Calculated properties

At the DFT-LDA level, Bi<sub>2</sub>PbSb<sub>2</sub>Te<sub>7</sub> in P3m1 (remark: doubtful: the gap is so narrow that the bands may be inverted) shows an electron band mass of 0.10 m_e.
At the DFT (PBEsol) level, Ti<sub>2</sub>ZrPb<sub>3</sub>O<sub>9</sub> in Pmm2 (+2% biaxial (100) strain at constant perpendicular cell length) (remark: doubtful) shows an electron band mass of 1.17 m_e.
At the DFT (PBE) level, La<sub>4</sub>O<sub>4</sub>SSe in P2/m (biaxially strained by +1.2% in the (001) plane) shows an electron band mass of 1.00 m_e.
According to DFT (PBE), KRbBrI in P4/mmm (biaxially strained by +2.4% in the (001) plane) has an electron band mass of 0.38 m_e.